Q: What does r2SCAN give for the Y-Zn-Al compound Y3ZnAl2 (space group #164)?
A: The Drude plasma frequency is 3.15 eV, the square root of the mean-square Fermi velocity is 4.27 ×10⁵ m/s, the resistivity–mean free path product (ρλ) is 23.6 ×10⁻¹⁶ Ω m², the smallest principal plasma frequency is 3.06 eV, the maximum plasma energy ħω_p is 3.33 eV and the electrical resistivity times electron mean free path (ρ·λ) for transport along the best axis is 23.2 ×10⁻¹⁶ Ω m².